DFT results

compound	space group	case	method	remark	result
Sc5GeTe5	P-1	Br substituting for Te (site 3 of 3), 1 in 15	PBEsol	-	density of states within about 0.4 eV of the Fermi level 0.339 states/eV per atom
Nb2Pt9Al	P4/mmm	-	PBEsol	-	density of states within about 0.4 eV of the Fermi level 0.738 states/eV per atom
Sr2Mg6Zn3	P31m, No. 157	neutral vacancy on the strontium sublattice (VSr), 33-atom simulation cell	r²SCAN	-	density of states within about 0.4 eV of the Fermi level 0.579 states/eV per atom
Hf3Ta4C7	R-3m, No. 166	-	r2SCAN+SOC	-	density of states within about 0.4 eV of the Fermi level 0.234 states/eV per atom
B11 TiAu	P4/nmm	Pb substituting for Ti, 1 in 16	WC	-	density of states within about 0.4 eV of the Fermi level 0.636 states/eV per atom
Fr3As	P63/mmc	-	r2SCAN+D4	doubtful: the average over energy may be far from the value at the Fermi level itself, and can even change the other way	density of states within about 0.4 eV of the Fermi level 0.703 states/eV per atom
RuPt2Ni2Al5	P4mm, No. 99	neutral platinum antisite on the nickel site (PtNi) (14-fold site), 40-atom simulation cell	HSE06	-	density of states within about 0.4 eV of the Fermi level 0.267 states/eV per atom
TiRh3In2	P4/mmm, No. 123	-	TM	-	density of states within about 0.4 eV of the Fermi level 0.567 states/eV per atom
TaSn3S4Se4	P2/m, No. 10	neutral vacancy on the selenium sublattice (VSe) (next to 1 Sn and 2 Ta), 24-atom simulation cell	r²SCAN	-	density of states within about 0.4 eV of the Fermi level 0.185 states/eV per atom
CuGa5O8	F-43m	S substituting for O (next to 4 Ga), 1 in 16	PBEsol	-	density of states within about 0.4 eV of the Fermi level 0.292 states/eV per atom; net spin moment of the cell 0.078 μB; largest spin moment on one atom 0.067 μB
VRh2Ga	P4/mmm, No. 123	ruthenium substituting for rhodium (Ru_Rh), site fraction 1/16	r²SCAN	doubtful: the cells may differ in a second way, such as a distortion that only some of them made, so their differences needn't come from the stated change	density of states within about 0.4 eV of the Fermi level 0.622 states/eV per atom
Fe3Si	Fm-3m	Al substituting for Fe (next to 8 Fe), 1 in 24	r²SCAN	-	density of states within about 0.4 eV of the Fermi level 0.793 states/eV per atom; spin polarisation near the Fermi level -45.54 %; net spin moment of the cell 49.37 μB; largest spin moment on one atom 2.689 μB
GeSi7C7Sn	Cm, No. 8	neutral vacancy on the silicon sublattice (VSi) (site 4 of 7), 48-atom simulation cell	optB88-vdW	-	density of states within about 0.4 eV of the Fermi level 0.104 states/eV per atom
Sc5Si6	P2/m	Mg substituting for Sc (site 2 of 3), 1 in 20	HSE06	-	density of states within about 0.4 eV of the Fermi level 0.326 states/eV per atom
MgZr2Mo	P4/mmm, No. 123	neutral hydrogen interstitial (H_i), 32-atom simulation cell	r2SCAN+SOC	-	density of states within about 0.4 eV of the Fermi level 0.833 states/eV per atom
TiZnIn2	P4/mmm, No. 123	copper substituting for zinc (CuZn), site fraction 1/8	GAM	-	density of states within about 0.4 eV of the Fermi level 0.434 states/eV per atom
SrRh6SbAs3	P-6m2, No. 187	-	PBEsol	-	density of states within about 0.4 eV of the Fermi level 0.496 states/eV per atom
La3Ag3Zn8	C2/m, No. 12	neutral zinc antisite on the lanthanum site (ZnLa) (site 1 of 2), 28-atom simulation cell	PBEsol	-	density of states within about 0.4 eV of the Fermi level 0.501 states/eV per atom
CaPt4Si2	P4_2/mnm, No. 136	-	r²SCAN	-	density of states within about 0.4 eV of the Fermi level 0.401 states/eV per atom
Ba2MoO4	I4/mmm, No. 139	neutral vacancy on the oxygen sublattice (VO) (next to 2 Mo), 35-atom simulation cell	TM	-	density of states within about 0.4 eV of the Fermi level 0.490 states/eV per atom
MgV4AlC2	P-6m2, No. 187	-	HSE06	-	density of states within about 0.4 eV of the Fermi level 0.462 states/eV per atom
TcBr3	Pmmn, No. 59	tungsten substituting for technetium (WTc), doped with 25% tungsten	rVV10	-	density of states within about 0.4 eV of the Fermi level 0.814 states/eV per atom
Hf4Pt3Au	Pm, No. 6	nickel substituting for gold (NiAu), site fraction 1/4	AM05	-	density of states within about 0.4 eV of the Fermi level 0.675 states/eV per atom
MnAu2Ga	Pmmm, No. 47	neutral gallium antisite on the manganese site (GaMn), 32-atom simulation cell	r²SCAN	-	density of states within about 0.4 eV of the Fermi level 0.362 states/eV per atom; spin polarisation near the Fermi level -3.95 %; net spin moment of the cell 4.012 μB; largest spin moment on one atom 4.234 μB
Pt6CuIn	P4/mmm, No. 123	-	optB88-vdW	doubtful: the average over energy may be far from the value at the Fermi level itself, and can even change the other way	density of states within about 0.4 eV of the Fermi level 0.835 states/eV per atom
shandite-type Pd3Pb2Se2	-	-	HSE06	-	density of states within about 0.4 eV of the Fermi level 0.276 states/eV per atom
Pd7Au6Sn3	P4/mmm, No. 123	neutral tin antisite on the gold site (SnAu) (site 3 of 3), 32-atom simulation cell	r2SCAN+SOC	-	density of states within about 0.4 eV of the Fermi level 0.338 states/eV per atom
Y6GeTe3Se2	C2/m, No. 12	-	r2SCAN+SOC	-	density of states within about 0.4 eV of the Fermi level 0.399 states/eV per atom
ordered Hf0.75Zr0.25Ru	Pmmm, No. 47	neutral vacancy on the hafnium sublattice (VHf) (site 2 of 2), 32-atom simulation cell	PBEsol	-	density of states within about 0.4 eV of the Fermi level 0.321 states/eV per atom
Hf3ZrO	Pm-3m, No. 221	nitrogen substituting for oxygen (NO), site fraction 1/8	HSE06	-	density of states within about 0.4 eV of the Fermi level 0.559 states/eV per atom
Mg3RhAg	C2/c, No. 15	-	PBEsol	-	density of states within about 0.4 eV of the Fermi level 0.389 states/eV per atom
Hf6PtAl2	P-62m, No. 189	neutral hydrogen interstitial (H_i), 27-atom simulation cell	r²SCAN	-	density of states within about 0.4 eV of the Fermi level 0.683 states/eV per atom